DFT results

Formula & Symmetry & Theory & R(450 nm) [%] & R(550 nm) [%] & R(633 nm) [%] & R(650 nm) [%] \\
\hline
Y2PdPtIn4 & Amm2 & DFT-r2SCAN & 52 & 52 & 56 & 57 \\